Simulation summary

ZB gallium arsenide, V_Ga-Te_As pair, charge 0, spin 1, about C3v symmetry, nucleus: Ga with 4 As at 2.44 to 2.47 Å, 2.44 Å from the atom with the most spin, mean of 3 alike | PBEsol on HSE06 geometries (remark: the ground state is unsure; probably depends on the cell's size) | spin density integrated over the atom's Voronoi cell 0.010 electrons
diamond-cubic germanium in Fd-3m, Au_Ge center, at the measured lattice, charge -2, spin 1/2, about Cs symmetry, nucleus: Ge with 4 Ge at 2.45 to 2.46 Å, 4.05 Å from the atom with the most spin, mean of 2 alike | r2SCAN on HSE06 geometries (remark: sensitive to the k-mesh) | spin density integrated over the atom's Voronoi cell 0.032 electrons
m-hafnia, Ti_Hf-Mg_Hf pair, charge -1, spin 1/2, about C1 symmetry, nucleus: O with 3 Hf at 2.05 to 2.19 Å, 2.61 Å from the atom with the most spin | r2SCAN on HSE06 geometries (remark: this charge is never the stable one) | spin density integrated over the atom's Voronoi cell 0.086 electrons
diamond cubic Si in Fd-3m, Pt on Si's site next to S on Si's site, charge -1, spin 1/2, about Cs symmetry, nucleus: Si with 1 Pt at 2.35 Å and 3 Si at 2.35 to 2.37 Å, 2.35 Å from the atom with the most spin, mean of 2 alike | HSE06 (remark: this charge is never the stable one) | spin density integrated over the atom's Voronoi cell 0.145 electrons | integrated s spin density inside the atomic PAW sphere 0.015 electrons | p-projected spin magnetization within the atom's PAW sphere 0.045 electrons | d-orbital spin population in the atom's PAW sphere 0.002 electrons
4H-silicon carbide, Ti_Si-P_Si pair, 4H polytype, charge 0, spin 1/2, on the quasi-cubic site of Si and the quasi-cubic site of Si, about C1 symmetry, nucleus: C with 3 Si at 1.84 to 1.85 Å and 1 Ti at 2.11 Å, 2.11 Å from the atom with the most spin | r2SCAN on HSE06 geometries | spin density integrated over the atom's Voronoi cell 0.015 electrons
2H-aluminum nitride, Ti_Al-Sc_Al pair, charge 0, spin 1/2, about Cs symmetry, nucleus: Al with 4 N at 1.88 to 1.91 Å, 2.98 Å from the atom with the most spin, mean of 2 alike | HSE06 | spin density integrated over the atom's Voronoi cell 0.003 electrons
low quartz (silica), S_O-Ge_Si pair, charge +1, spin 1/2, about C1 symmetry, nucleus: Si with 3 O at 1.58 to 1.59 Å and 1 S at 2.18 Å, 2.18 Å from the atom with the most spin | DD-PBE0 on HSE06 geometries | spin density integrated over the atom's Voronoi cell -0.002 electrons
cubic Y2O3 in Ia-3, Mn on Y's site, charge +1, spin 3/2, on the Y site with 6 O at a mean 2.28 Å, about S6 symmetry, nucleus: Y with 6 O at 2.24 to 2.37 Å, 3.44 Å from the atom with the most spin, mean of 6 alike | PBEsol on HSE06 geometries | spin density integrated over the atom's Voronoi cell 0.004 electrons
HZO in Pc, Ta_Hf-La_Zr pair, polar orthorhombic phase, Hf and Zr in alternate (001) planes, charge +1, spin 1/2, about C1 symmetry, nucleus: Ta with 7 O at 1.93 to 2.24 Å, part of the defect, 5.12 Å from the atom with the most spin | r2SCAN on HSE06 geometries (remark: a lower, rearranged state exists) | spin density integrated over the atom's Voronoi cell 0.000 electrons
hafnon (hafnium silicate), Si_Hf-F_O pair, charge +2, spin 1/2, about C1 symmetry, nucleus: Si with 5 O at 1.69 to 1.93 Å and 1 Si at 2.52 Å, part of the defect, 3.15 Å from the atom with the most spin | r2SCAN on HSE06 geometries | spin density integrated over the atom's Voronoi cell -0.002 electrons
tetragonal rutile tin dioxide, Ni_Sn center, charge +1, spin 1/2, about C2v symmetry, nucleus: Sn with 6 O at 2.06 to 2.09 Å, 4.89 Å from the atom with the most spin, mean of 4 alike | DD-PBE0 on HSE06 geometries | spin density integrated over the atom's Voronoi cell 0.000 electrons
disilicon dinitride oxide in Cmc21, P_Si-B_Si pair, charge -1, spin 1/2, about C1 symmetry, nucleus: P with 1 O at 1.65 Å and 3 N at 1.68 to 1.74 Å, part of the defect and with the most spin | r2SCAN on HSE06 geometries (remark: this charge is never the stable one) | spin density integrated over the atom's Voronoi cell 0.412 electrons